According to rev-vdW-DF2//r²SCAN+rVV10, the reaction O-H* + SiH(NMe2)3 → O-SiH(NMe2)2* + HNMe2 (SiH(NMe2)3 = tris(dimethylamino)silane) at a full inhibitor layer of (dimethylamino)trimethylsilane (bound by SiMe3(NMe2) + H* → SiC3H9* + C2H7N; 0.7 per nm²) on methylated a-SiO2 representing SiOCH, with surface densities of 2.8 nm⁻² for Si-CH3 and 1.4 nm⁻² for OH (1.45 nm² surface unit cell) (remark: not checked against measurements; one patch of a glass that a learned potential made; the slab may have a lower form) has a transition-state energy (relative to the separated reactants) of 1.29 eV, an activation barrier (from the adsorbed state) of 1.99 eV, a shift of the transition-state energy by the inhibitor (inhibited less uninhibited surface, each at its best site) of 1.63 eV, a reaction energy (from the separated reactants to the adsorbed products) of -0.47 eV and a reaction energy (from the separated reactants to the separated products) of -0.27 eV.
According to r²SCAN+rVV10, the reaction Mo(cht)(CO)3 → C10H7MoO3* + H* (by C-H scission, on the surface's metal atoms; Mo(cht)(CO)3 = tricarbonyl(cycloheptatriene)molybdenum) at a full inhibitor layer of bis(dimethylamino)dimethylsilane (bound by SiMe2(NMe2)2 → SiC4H12N* + C2H6N*; 1.1 per nm²), less one molecule per cell, on bare TiN(100) slab (1.78 nm² surface unit cell) (remark: not checked against measurements) has a transition-state energy (relative to the separated reactants) of -0.77 eV, an activation barrier (from the adsorbed state) of 1.41 eV, a shift of the transition-state energy by the inhibitor (inhibited less uninhibited surface, each at its best site) of -0.05 eV and a reaction energy (from the separated reactants to the adsorbed products) of -1.15 eV.
At the optB88-vdW//r²SCAN+rVV10 level, the reaction [C3H3N2]* + Ru(tmm)(CO)3 → [C3H3N2]Ru(tmm)(CO)2* + CO (Ru(tmm)(CO)3 = tricarbonyl(trimethylenemethane)ruthenium) at a full inhibitor layer of imidazole (bound by imidazole → C3H3N2* + ½ H2; 4.4 per nm²) on bare Ru(0001) (1.57 nm² cell) (remark: not checked against measurements; a spectator ligand has slipped on or left its metal; an unconfirmed saddle; the top may be a constrained point on the way into the layer) shows a transition-state energy (relative to the separated reactants) of 0.66 eV and an activation barrier (from the adsorbed state) of 1.44 eV.
At the r²SCAN+rVV10 level, the reaction AlHMe2 → AlHMe* + Me* (AlHMe2 = hydridodimethylaluminium) at a full inhibitor layer of aniline (bound by aniline → C6H6N* + ½ H2; 5.4 per nm²) on bare copper(111) (1.48 nm² surface unit cell) (remark: not checked against measurements; an inhibitor lifts off the surface, over an unknown barrier; from a constrained structure, not a true saddle; includes a rearrangement of the surface; other bonds change too; the inhibitors move aside, over an unknown barrier; the top may be a constrained point on the way into the layer) shows a transition-state energy (relative to the separated reactants) of 0.40 eV and a shift of the transition-state energy by the inhibitor (inhibited less uninhibited surface, each at its best site) of 1.72 eV.
At the rev-vdW-DF2//r²SCAN+rVV10 level, the reaction SiH3(NSi2H6) → SiH3* + NSi2H6* at a full inhibitor layer of aniline (bound by aniline → C6H6N* + ½ H2; 2.7 per nm²) on bare W(110) (1.48 nm² cell) (remark: not checked against measurements; an unconfirmed saddle; other bonds change too; the true top may be higher) shows a transition-state energy (relative to the separated reactants) of -0.80 eV and a shift of the transition-state energy by the inhibitor (inhibited less uninhibited surface, each at its best site) of 4.65 eV.
At the ωB97M-V//r²SCAN+rVV10 level, the reaction Hf(NMe2)4 → HfC8H24N4(H)* (in which the surface's O-H bond parts, with what it took from the surface in brackets; Hf(NMe2)4 = tetrakis(dimethylamido)hafnium) at a full inhibitor layer of pinacolborane (bound by HBpin + H* → BC6H12O2* + H2; 3.3 per nm²) on amorphous HfO2 with 6.7 OH per nm² (1.19 nm² cell) (remark: not checked against measurements; a higher saddle may lie on the way; one patch of a glass that a learned potential made) shows a transition-state energy (relative to the separated reactants) of 2.05 eV and an activation barrier (from the adsorbed state) of 2.82 eV.
At the HSE06-D3(BJ)//r²SCAN+rVV10 level, the reaction O-[C3H9Si]* + MoCl5 → O-MoCl4* + [C3H9Si]Cl at a full inhibitor layer of (dimethylamino)trimethylsilane (bound by SiMe3(NMe2) + H* → SiC3H9* + C2H7N; 3.3 per nm²) on Si-OH/Ge-H-terminated Si0.5Ge0.5(100), every dimer having OH on its Si and H on its Ge, on alternate sides of the row (1.22 nm² surface unit cell) (remark: not checked against measurements; a higher saddle may lie on the way; an electron may have moved between the precursor and the surface; from a constrained structure, not a true saddle; one random arrangement of the alloy) shows a transition-state energy (relative to the separated reactants) of 2.98 eV.
According to rev-vdW-DF2//r²SCAN+rVV10, the reaction [C6H6N]* + Si(OH)(OtBu)3 → OH* + [C6H6N]Si(OtBu)3* (Si(OH)(OtBu)3 = tris(tert-butoxy)(hydroxy)silane) at a full inhibitor layer of aniline (bound by aniline → C6H6N* + ½ H2; 2.6 per nm²), less one molecule per cell, on bare Mo(110) (1.54 nm² cell) (remark: not checked against measurements) has a transition-state energy (relative to the separated reactants) of 0.22 eV, an activation barrier (from the adsorbed state) of 1.46 eV and a reaction energy (from the separated reactants to the adsorbed products) of -0.99 eV.
According to HSE06-D3(BJ)//r²SCAN+rVV10, the reaction Ru(tmm)(CO)3 → C7H5O3Ru* + H* (by C-H scission, and then H2O leaves to the gas; Ru(tmm)(CO)3 = tricarbonyl(trimethylenemethane)ruthenium) at a full inhibitor layer of ethanol (bound by EtOH + OH* → C2H5O* + H2O; 5.7 per nm²), less one molecule per cell, on wurtzite-type CoO(0001) surface with a bridging OH coverage of 5.7 nm⁻² (model of the native oxide of Co) (1.40 nm² surface unit cell) (remark: not checked against measurements; from a constrained structure, not a true saddle; the inhibitors move aside, over an unknown barrier) has a transition-state energy (relative to the separated reactants) of 2.00 eV, an activation barrier (from the adsorbed state) of 2.42 eV and a shift of the transition-state energy by the inhibitor (inhibited less uninhibited surface, each at its best site) of 1.74 eV.
At the HSE06-D3(BJ)//r²SCAN+rVV10 level, the reaction O-H* + MoCl5 → O-MoCl4* + HCl at a full inhibitor layer of pinacolborane (bound by HBpin + H* → BC6H12O2* + H2; 2.7 per nm²), less one molecule per cell, on amorphous Al2O3 with 7.2 OH per nm² (1.11 nm² cell) (remark: not checked against measurements; one patch of a glass that a learned potential made; the slab has a lower form) shows a transition-state energy (relative to the separated reactants) of -0.42 eV, an activation barrier (from the adsorbed state) of 1.05 eV, a shift of the transition-state energy by the inhibitor (inhibited less uninhibited surface, each at its best site) of 1.03 eV, a reaction energy (from the separated reactants to the adsorbed products) of -1.35 eV and a reaction energy (from the separated reactants to the separated products) of -1.60 eV.
According to rev-vdW-DF2//r²SCAN+rVV10, the reaction [C4H9S]* + Ru(tmm)(CO)3 → [C4H9S]Ru(tmm)(CO)2* + CO (Ru(tmm)(CO)3 = tricarbonyl(trimethylenemethane)ruthenium) at a full inhibitor layer of butanethiol (bound by BuSH → C4H9S* + H*; 2.5 per nm²), less one molecule per cell, on bare TiC(100) slab (1.21 nm² surface unit cell) (remark: not checked against measurements) has a transition-state energy (relative to the separated reactants) of 0.37 eV, an activation barrier (from the adsorbed state) of 1.76 eV, a reaction energy (from the separated reactants to the adsorbed products) of 0.02 eV and a reaction energy (from the separated reactants to the separated products) of 0.79 eV.